| crystal | space group | functional | remark | result |
|---|---|---|---|---|
| SnSbO2Br | Cmcm, orthorhombic | r²SCAN | - | volume 19 Å3/atom |
| Cr2Se3 | P-31c, trigonal | HSE | - | calculated energy gap for one spin direction 2.00 eV |
| CrS2IO8 | C2/m, monoclinic | HSE | - | calculated VBM–CBM gap 3.0 eV |
| RuCo2Sc8 | C2/m, monoclinic | r²SCAN | - | R(450 nm) 52 %; R(550 nm) 51 %; R(633 nm) 49 %; R(650 nm) 49 % |
| Tl2Ca2N | P-3m1, trigonal | r²SCAN | - | N_3d(EF) of Ca in states/(eV·Ca atom) 0.098; N_6s(EF) of Tl in states/(eV·Tl atom) 0.077; N_6p(EF) of Tl in states/(eV·Tl atom) 0.50; N_2p(EF) of N in states/(eV·N atom) 0.066 |
| Mg3Ag5In | P63/mcm | r²SCAN | - | imaginary part of the interband dielectric function at 0.5 eV 102; imaginary part of the interband dielectric function at 0.75 eV 50; imaginary part of the interband dielectric function at 1 eV 37; imaginary part of the interband dielectric function at 1.25 eV 36; imaginary part of the interband dielectric function at 1.5 eV 35; imaginary part of the interband dielectric function at 2 eV 18 |
| MgZr2Cu2 | P4/mbm | r²SCAN | - | mean atoms-in-molecules (AIM) charge on Mg 1.39 e; mean atoms-in-molecules (AIM) charge on Zr 1.18 e; mean atoms-in-molecules (AIM) charge on Cu -1.87 e |
| NiScSi2 | Cmcm, orthorhombic | r²SCAN | - | magnitude of CQ(Ni) 3.15 MHz; highest Ni NQR frequency 1.58 MHz |
| Ni2La3Si2N3 | I4/mmm, tetragonal | r²SCAN | - | free-carrier plasma frequency 3.59 eV; root-mean-square Fermi velocity 4.68 ×10⁵ m/s; resistivity–mean free path product (ρλ) 18.3 ×10⁻¹⁶ Ω m²; lowest plasma frequency ωp 1.69 eV; ħω_p (max) 4.23 eV; electrical resistivity times electron mean free path (ρ·λ) for transport along the best axis 13.2 ×10⁻¹⁶ Ω m² |
| C14H8Cl2F4Hg2O2 | Cc, monoclinic | r²SCAN+rVV10 | - | occupation n_5d per Hg atom 9.8; Hg 5d-band center vs. VBM (occupied states) -5.68 eV; occupation n_1s per H atom 0.7; H 1s-band center vs. VBM (occupied states) -4.95 eV; occupation n_2p per C atom 2.7; C 2p-band center vs. VBM (occupied states) -4.54 eV |
| Mg8GaSn2 | C2/m | r²SCAN | - | imaginary part of the interband dielectric function at 3 eV 12; imaginary part of the interband dielectric function at 5 eV 1.9 |
| Ti5FeN6 | C2/m, monoclinic | r²SCAN | - | occupation n_3d per Fe atom 6.3; band center ε_3d − EF of occupied Fe states -3.76 eV; occupation n_3d per Ti atom 2.4; band center ε_3d − EF of occupied Ti states -4.14 eV; occupation n_2p per N atom 4.2; band center ε_2p − EF of occupied N states -5.33 eV |
| PrCaKCl6 | P-31c, trigonal | r²SCAN+rVV10 shifted to the HSE06 gap | 4f levels left out | absorption threshold for vertical transitions at α = 1 μm⁻¹ 6.47 eV; calculated onset energy in excess of the band gap Eg 0.11 eV; absorption threshold for vertical transitions at α = 10 μm⁻¹ 6.57 eV; direct optical absorption coefficient α at λ = 589 nm 0.00 per μm; ideal solar cell efficiency for a 0.5 μm thick absorber with direct absorption only 0.0 % |
| BiMnCl6 | C2 | r²SCAN+U+rVV10 | - | hole effective mass at 10° from [101] 1.1 m₀; m*h,b 2.4 m₀; hole effective mass at 6° from [10−1] 37 m₀ |
| Na3SrB5O10 | P-1 | r²SCAN | - | E_form -2.6 eV atom⁻¹ |
| Al2Ir2NiCrZr2 | P-4m2, tetragonal | r²SCAN | - | imaginary part of the interband dielectric function at 3 eV 17; imaginary part of the interband dielectric function at 5 eV 13 |
| Ru2BaSi2 | Fddd, orthorhombic | r²SCAN | - | occupation n_5p per Ba atom 6.0; band center ε_5p − EF of occupied Ba states -13.17 eV; occupation n_4d per Ru atom 7.7; band center ε_4d − EF of occupied Ru states -2.32 eV; occupation n_3p per Si atom 2.8; band center ε_3p − EF of occupied Si states -3.06 eV |
| CuY3Se6 | P21/m, monoclinic | r²SCAN | - | mean atoms-in-molecules (AIM) charge on Y 1.95 e; mean atoms-in-molecules (AIM) charge on Cu 0.30 e; mean atoms-in-molecules (AIM) charge on Se -1.03 e |
| Ir2NiV | R-3m, rhombohedral | r²SCAN | - | Fermi-level density of states g(EF) in the presence of SOC 0.58 per eV per atom; spin-orbit-corrected cohesive energy E_coh 5.92 eV atom⁻¹ |
| Al4AuBa2Ge3 | P-4m2, tetragonal | r²SCAN | - | DOS at EF 0.25 per eV per atom |
| ScPtGaAl | Cmc21 | r²SCAN | - | occupation n_3d per Sc atom 1.8; band center ε_3d − EF of occupied Sc states -2.09 eV; occupation n_5d per Pt atom 9.0; band center ε_5d − EF of occupied Pt states -4.10 eV; occupation n_4s per Ga atom 1.1; band center ε_4s − EF of occupied Ga states -7.01 eV |
| Pt2K3S4 | Cmcm, orthorhombic | r²SCAN+rVV10 | - | free-carrier plasma frequency 1.08 eV; root-mean-square Fermi velocity 1.74 ×10⁵ m/s; resistivity–mean free path product (ρλ) 91.2 ×10⁻¹⁶ Ω m²; lowest plasma frequency ωp 0.27 eV; ħω_p (max) 1.77 eV; electrical resistivity times electron mean free path (ρ·λ) for transport along the best axis 39.5 ×10⁻¹⁶ Ω m² |
| Ni3Fe3Si2 | Pmmm, orthorhombic | r²SCAN | - | bulk modulus B 201 GPa |
| CuMnAu2O6 | C2/c | r²SCAN+U | - | shortest Cu–O bond length 1.84 Å; shortest Mn–O bond length 1.91 Å; shortest Au–O bond length 1.93 Å |